Computed values

SrInS2Cl (C2/m) / PET-MAD-S 1.6 (machine-learned potential) / formation energy: -1.60 eV per atom
TiNbRu3Al (Amm2) / DFT-LDA (remark: doubtful: it includes the strain energy of another functional's geometry) / formation energy: -0.63 eV per atom
Ta4AsP3 (Cm) / r2SCAN meta-GGA / formation energy: -0.92 eV per atom
Ga3 N1 P2 (C222, #21) / optB86b-vdW (remark: doubtful: it includes the strain energy of another functional's geometry) / formation energy: -0.32 eV per atom